DFT results

Q: What does PBEsol give for the (110) surface of Si2CGe in I-42d (7.0 Å film)?
A: The work function is 4.6 eV.

Q: What does PBEsol give for the (10-11) surface of AgAu in R-3m, rhombohedral (slab thickness = 10.1 Å)?
A: The work function is 4.7 eV.

Task: estimate the PBEsol result for a neutral indium antisite on the tellurium site in InTe in I4/mcm, tetragonal (cell size N_atoms = 32).
Answer: largest shift of a host atom 0.259 Å

Q: What does LDA give for a neutral vacancy on the silicon sublattice (next to 1 Co, 4 Ni and 4 Ti) in Ni2CoTiSi2 in Pmc21, orthorhombic (cell size N_atoms = 24)?
A: The mean outward shift of the defect site's first shell of neighbours is -0.127 Å and the largest shift of a host atom is 0.461 Å.

Q: What does WC give for a zinc-for-aluminum substitution in AlCsO2 in Fd-3m, cubic (site fraction 1/8)?
A: The net spin moment of the cell is 1 μB and the largest spin moment on one atom is 0.084 μB.

Q: What does PBE give for the (110) surface of NiRuGe2 in P4/mmm, tetragonal (slab thickness = 8.6 Å)?
A: The surface energy is 0.7 J/m².

Task: estimate the HSE06@PBE result for a slab model of the (10-10) surface of GaAs (thickness ~10 Å, Sb replacing the outermost As atoms) (remark: doubtful: the step to a band edge, which was taken from another method's bands, may not hold here).
Answer: calculated smallest direct gap 1.034 eV

Task: estimate the PET-MAD-S 1.6 (machine-learned potential) result for the (111) surface of L12 Ir3Sc in Pm-3m, cubic (slab thickness = 6.7 Å).
Answer: surface energy 2.4 J/m²

Task: estimate the PBE result for the (001) surface of ordered Hf0.5Ti0.5N in Pmmn, orthorhombic (slab thickness = 5.3 Å).
Answer: work function 3.8 eV

Task: estimate the SevenNet-0 (machine-learned potential) result for Na2ClF in P4/mmm, tetragonal.
Answer: formation energy -2.2 eV per atom

Task: estimate the MACE-MPA-0 (machine-learned potential) result for Al3Rh2Ru in P-3m1, trigonal.
Answer: volume 13 Å³ per atom

Task: estimate the HSEsol result for a two-dimensional (2D) nanosheet of PtMnSe3S.
Answer: magnetic moment 0.5 μB per atom

Task: estimate the LAK result for a neutral vacancy on the nitrogen sublattice in Ge2SiN4 in I-42d, tetragonal (28-atom cell, chemical potentials of the pure elements) (remark: doubtful: it includes the strain energy of another functional's geometry).
Answer: formation energy 3.7 eV

Task: estimate the PBEsol result for the (100) surface of WGeSi in C2/m (8.3 Å film).
Answer: surface energy 2.2 J/m²

Experimentally, bulk BeTe (F-43m) has a band gap of 2.8 eV (indirect).
Task: estimate the HSE06 result for the (11-20) surface of wurtzite BeTe in P63mc (8.0 Å film).
Answer: calculated band gap 3.2 eV

Task: estimate the PBE result for the (11-20) surface of AlBAs2 in R3m, rhombohedral (slab thickness = 16.7 Å).
Answer: ionization energy 4.7 eV

Q: What does PBE+D3(BJ) give for a neutral Se vacancy in TaNbS2Se2 in P-6m2 (24-atom cell)?
A: The mean outward shift of the defect site's first shell of neighbours is 0.201 Å and the largest shift of a host atom is 0.385 Å.

Q: What does PBE give for Nb2LiKO6 in R3, rhombohedral?
A: The calculated band gap is 2.6 eV.

Q: What does MACE-MPA-0 (machine-learned potential) give for ScHf4N5 in I4/m?
A: The formation energy is -1.9 eV per atom.

Task: estimate the PBEsol result for the (001) surface of rock-salt AlAs in Fm-3m (10.5 Å film).
Answer: work function 4.9 eV

Q: What does PBE give for the (110) surface of CuNiSe2S2 in P2/m, monoclinic (slab thickness = 8.7 Å) (remark: doubtful: it includes the strain energy of another functional's geometry)?
A: The surface energy is 0.1 J/m².

Q: What does LDA give for the (11-20) surface of Al2Ga2N3P in P3m1, trigonal (slab thickness = 8.3 Å)?
A: The electron affinity is 4.1 eV.

Q: What does PBEsol give for a chlorine-for-carbon substitution in Nb5C2N3 in P-6m2, hexagonal (site fraction 1/8)?
A: The substitution energy is -0.1 eV.

Task: estimate the PBEsol result for the (001) surface of wolframite-type WZnO4 (slab thickness = 9.9 Å).
Answer: mean distance to the nearest neighbour 1.845 Å, distance between the film's outermost nuclei 9.296 Å and shortest distance between two atoms 1.788 Å